First-principles data

1. Zn₂MgHgSeTe₃ [Pm]: r²SCAN average volume per atom 29.8 Å3/atom
2. Ca₂SrSi [P4/mmm]: OFR2 average volume per atom 33.6 Å3/atom
3. BiLaBa₂O₆ [C2/m], -4.5% uniaxial strain along [010]: HSE12 (remark: without LO-TO splitting) highest optical phonon frequency at Γ 702 1/cm
4. magnesium molybdate [P2₁/c]: GGA-PBEsol (remark: without LO-TO splitting) highest optical phonon frequency at Γ 1001 1/cm
5. NbTi₂Si₂ [P4/mbm], -1.5% uniaxial strain along [110]: OFR2 average volume per atom 15.1 Å3/atom
6. iron monoboride [P6̄m2], +0.75% biaxial strain in the (11-20) plane: GGA-PBEsol (remark: without LO-TO splitting) highest optical phonon frequency at Γ 643 1/cm
7. GaInNSb [Pmn2₁]: GGA-PBEsol E_form -0.09 eV atom⁻¹
8. dihafnium sulfide [P6₃/mmc], +2.4% biaxial strain in the (10-10) plane, other dimensions held: r²SCAN (remark: without LO-TO splitting) highest optical phonon frequency at Γ 283 1/cm
9. VGeO4 [I-4], -2% uniaxial strain along [001]: r²SCAN (remark: without LO-TO splitting) highest optical phonon frequency at Γ 908 1/cm
10. AlGaCdSTeSe₂ [P1]: TM (remark: doubtful) direction-averaged hole mass mh (harmonic mean) 0.763 m_0
11. MgAs2P2 [P21/c]: AM05 E_form -0.22 eV atom⁻¹
12. V4C2SSe [P-6m2], on the lattice of Ti4C2SSe: HSE03+SOC calculated VBM–CBM gap 0.00 eV
13. α-VBiPbO₅, at 5 GPa: HSE calculated VBM–CBM gap 3.65 eV
14. ordered GaSb₀.₅As₀.₅ [I4̄2d]: HSE minimum optical phonon frequency ω_min at the Γ point (imaginary modes negative) 68.76 1/cm
15. LuYSbTe [C2/m]: GGA-PBEsol incompressibility 67 GPa
16. 3R-TaS2 [R3m], +2% biaxial strain in the (0001) plane: rVV10 minimum optical phonon frequency ω_min at the Γ point (imaginary modes negative) 204.5 1/cm
17. In₂Al₂PAsSb₂ [Fmm2], -1% uniaxial strain along [100]: r²SCAN elastic strain energy 0.769 meV/atom, σ (uniaxial, tension positive) -0.886 GPa
18. Zr5NbN6 [P-6m2]: r²SCAN density ρ 7.426 g cm⁻³, average nearest-neighbour interatomic distance 2.267 angstrom, cell parameter a 3.146 angstrom, c-axis lattice parameter 16.51 angstrom, average Nb-site bond length (6 nearest neighbors) 2.242 angstrom
19. ZrSnSe₄ [I4̄]: rev-vdW-DF2 incompressibility 18 GPa
20. RhRbS₂ [R3̄m]: LDA (remark: without LO-TO splitting) highest optical phonon frequency at Γ 337 1/cm
21. IrBiTe [Pca21]: r²SCAN minimum optical phonon frequency ω_min at the Γ point (imaginary modes negative) 77.11 1/cm, average lattice thermal conductivity at 300 K 11.56 W/m·K, direction-averaged lattice contribution to the thermal conductivity at 300 K with every element isotopically pure 11.69 W/m·K
22. InYAgNaI₆ [R3], -2% biaxial strain in the (0001) plane: rev-vdW-DF2 calculated minimum direct energy gap 2.447 eV
23. Mo2WAl [P4/mmm]: MS-PBEl average volume per atom 15.4 Å3/atom
24. Hg₃BeTe₄ [P4̄m2]: PET-MAD-S 1.6 (machine-learned potential) (remark: without LO-TO splitting) highest optical phonon frequency at Γ 406 1/cm